DFT-PBEsol gives Hf1 O6 Pb1 Sr1 Ti1 (space group I-4) ((100)-plane biaxial strain: +1%) a lattice constant c of 8.143 Å, a ρ of 7.961 g/cc, an average nearest-neighbour interatomic distance of 2.097 Å, a minimum distance from O to its nearest neighbors of 1.952 Å, a largest O–ligand distance in the first coordination shell of 2.116 Å and a lattice strain Δd/d0 of the (100) planes of -0.838 %. DFT-r2SCAN predicts that HfTiVN3 (space group P3m1) (+1.6% biaxial strain in the (10-10) plane) has a lattice constant c of 7.453 Å, a ρ of 8.693 g/cc, an average nearest-neighbour interatomic distance of 2.134 Å, a minimum distance from V to its nearest neighbors of 2.100 Å, a largest V–ligand distance in the first coordination shell of 2.168 Å and a lattice strain Δd/d0 of the (10-10) planes of -1.076 %. DFT-PBEsol predicts that ordered AlAs0.25Sb0.75 (space group R3m) (remark: doubtful) has a lattice constant c of 83.81 Å. r2SCAN+rVV10 gives Ge2 Mg1 O5 Zr1 (space group P3m1) (remark: doubtful) a lattice constant c of 15.27 Å.